Simulation summary

- Sn2Pb3Se4Te (space group I4mm), neutral Te-on-Pb antisite (next to 2 Se and 4 Te), 30-atom simulation cell, with respect to the elemental phases: DFT (LDA) formation energy 1.54 eV
- ordered Zr0.75Ti0.25N (space group P4/mmm), at a (001) biaxial strain of +0.75%: DFT (PBE) lattice constant a 3.228 Å, lattice constant c 9.000 Å
- TaGeSi(0001) surface (space group P3_212), film 11.1 angstroms in thickness: DFT (PBEsol) work function 4.32 eV
- Li2Sn5 (space group P4/mbm), Au substituting for Li, 1 in 8: PET-MAD-S 1.6 (machine-learned potential) substitution energy 1.16 eV
- silicon(IV) oxide (space group P6_322), neutral Cu in an interstitial position, 36-atom supercell: HSEsol (remark: doubtful) theoretical widest gap near the Fermi level 1.868 eV [observed: undoped SiO2 (hexagonal, P3121): band gap = 8.9 eV (direct)]
- Co-Ag compound CoAg (space group R-3m): DFT (PBE) volume 14.6 Å³/atom
- Al3InP2AsSb (space group Pm): DFT (r2SCAN) hole mass (harmonic mean over directions) 0.246 m_e, highest zone-centre vibration of the computed cell 421.9 cm⁻¹, energy of mixing from In4P2AsSb and Al4P2AsSb in the Pm structure 10.28 meV/atom
- indium gallium aluminum phosphide (InGa3Al2P6) (space group P1): DFT (r2SCAN) hole mass (harmonic mean over directions) 0.273 m_e, energy of mixing from Ga2AlP3 and In2AlP3 in the Imm2 structure 8.348 meV/atom
- gallium aluminum oxide (GaAlO3) (space group R3m), 2D sheet, 3 monolayers: PET-OMAD-S+D3(BJ) (machine-learned potential) (remark: doubtful: the reference from which the result counts may be unsound) cleavage energy 1.36 J/m2
- SnC (space group Fm-3m), (001) surface, 4.7 Å film: DFT (LDA) (remark: doubtful) density of states within about 0.2 eV of the Fermi level 0.665 states/eV per atom
- Te8Se(100) surface (space group C2), film 14.8 angstroms in thickness: DFT (LDA) electron affinity 4.44 eV
- InCu3O2 (space group R-3m), (0001) surface, 13.0 Å film: DFT (r2SCAN) ionization potential 4.38 eV
- Cu4Mn2SiGeS8 (space group Pm): MACE-MPA-0 (machine-learned potential) bulk modulus 72 GPa
- In3PAsSb(010) surface (space group Cm), film 8.9 angstroms in thickness: DFT (PBE) theoretical smallest direct gap 0.910 eV
- AlInGaPSb2 (space group P2_1), Ni dopant on a Ga site, sublattice concentration 1/4: DFT (PBEsol) theoretical gap between filled and empty levels 0.000 eV
- Ta, (110) film, about 14 Å thick, with W for the outermost Ta: DFT (LDA) work function 4.97 eV
- Hf2ZrTiO8 (space group I-4): BLYP formation energy -3.64 eV/atom
- ordered Mo0.5W0.5Se2 (space group C2/m), 2D sheet, 2 monolayers: PBE+D3(BJ) cleavage energy 0.59 J/m2
- Co-Cu-Al compound CoCu2Al (space group R-3m): DFT (PBEsol) lattice constant a 2.587 Å, lattice constant c 24.75 Å
- niobium molybdenum sulfide (NbMoS4) (space group P-6m2), at a (0001) biaxial strain of +3%: rVV10 density of states within about 0.4 eV of the Fermi level 0.379 states/eV per atom
- CdTeMoO6 (space group P-421m), sheet, 2 layers: rVV10 ionization potential 8.14 eV
- B82-Zr2Al (space group P63/mmc), neutral Al-on-Zr antisite (14-fold site), 36-atom cell, Zr-rich: PET-OMat-S (machine-learned potential) formation energy 0.72 eV
- ordered Hf0.8Zr0.2N (space group R-3m), neutral vacant N site (site 2 of 3), 40-atom supercell: DFT (r2SCAN) density of states within about 0.4 eV of the Fermi level 0.284 states/eV per atom
- delafossite copper indium oxide(11-20) surface, film 5.0 angstroms in thickness: CHGNet 0.3.0 (machine-learned potential) surface energy 0.53 J/m2